Simulation summary

r²SCAN+rVV10 run on amorphous Al2O3 with 7.2 OH groups/nm², Cl atom (in Cl5Si2; bonded to Si; one of 5 alike) of the adsorbed product of the step O-H* + Si2Cl6 → O-Si(SiCl3)Cl2* + HCl (SiCl3 = trichlorosilyl), surface coverage 0.90 nm⁻² (remark: one small patch, and a learned potential made the glass; the surface is metastable, as it has a lower form; the product may have lower forms) finished: length of the Cl–Si bond = 2.04 Å, height h above the top non-H atom of the adsorbate-free slab = 3.3 Å